Simulation summary

Calculations on Th$_{4}$CaN$_{4}$ (space group No. 87) with r²SCAN yield a net moment of 0.00 μB/atom.
With r²SCAN, we obtain for Pd$_{7}$La$_{6}$Se$_{3}$ (space group No. 123) a net moment of 0.00 μB/atom.